Calculated properties

## monoclinic ordered Ge1.5Si1.5N4 (space group Cc, No. 9)
HSE06+D3(BJ) results
calculated widest gap near the Fermi level: 4.649 eV
calculated gap between filled and empty levels: 4.649 eV

## monoclinic ordered AlP0.375As0.625 (space group Cm, No. 8), neutral As-on-Al antisite defect (site 1 of 8), 32-site supercell
MS2 results
calculated widest gap near the Fermi level: 0.366 eV
calculated gap between filled and empty levels: 0.117 eV

## rhombohedral YAlO3 (yttrium orthoaluminate) (space group R-3c, No. 167), substitutional Cd on the Al site, site fraction 1/8
HSE06 results
calculated widest gap near the Fermi level: 5.660 eV
calculated gap between filled and empty levels: 0.000 eV
net spin moment of the cell: 1 μB
largest spin moment on one atom: 0.106 μB

## rhombohedral ordered In0.5Ga0.5AlO3 (space group R3, No. 146), substitutional Cd on the In site, site fraction 1/4
PBE results
calculated widest gap near the Fermi level: 2.783 eV
calculated gap between filled and empty levels: 0.000 eV

## monoclinic GeSi2N4 (space group P2_1/m, No. 11), neutral Si-on-Ge antisite defect, 28-site supercell
HSE03 results
calculated widest gap near the Fermi level: 4.831 eV
calculated gap between filled and empty levels: 4.831 eV

## orthorhombic ordered Mg0.25Zn0.75S0.5Se0.5 (space group Amm2, No. 38), neutral Se-on-Mg antisite defect, 32-site supercell
AM05 results
calculated widest gap near the Fermi level: 0.902 eV
calculated gap between filled and empty levels: 0.902 eV

## monoclinic InGa2N3 (space group Cm, No. 8), substitutional Pb on the In site (site 1 of 2), site fraction 1/4
PW91 results
calculated widest gap near the Fermi level: 0.249 eV
calculated gap between filled and empty levels: 0.000 eV

## monoclinic ordered AlAs0.875Sb0.125 (space group C2, No. 5), substitutional Sn on the As site (site 1 of 4), 3.57% Sn doping
PBEsol results
remark: doubtful: the moment doesn't fit the electron count, so bands are partly filled on this k-mesh
calculated widest gap near the Fermi level: 0.808 eV
calculated gap between filled and empty levels: 0.000 eV

## diamond cubic silicon (space group Fd-3m, No. 227), neutral interstitial Si, 32-site supercell
LDA results
calculated widest gap near the Fermi level: 0.412 eV
calculated gap between filled and empty levels: 0.000 eV
experiment: undoped Si (diamond, Fd-3m): band gap = 1.11 eV (298 K)

## orthorhombic ordered In0.5Al0.5As (space group Ima2, No. 46), neutral Al vacancy (site 2 of 2), 32-site supercell
HSE06 results
calculated widest gap near the Fermi level: 0.768 eV
calculated gap between filled and empty levels: 0.000 eV

## GeSi7 (space group R3m), neutral O interstitial, 32-atom cell
HSE06 results
calculated widest gap near the Fermi level: 1.097 eV
calculated gap between filled and empty levels: 1.097 eV

## monoclinic LuScTa2O8 (space group P2, No. 3), neutral interstitial Ta, 24-site supercell
PBE results
calculated widest gap near the Fermi level: 2.674 eV
calculated gap between filled and empty levels: 0.129 eV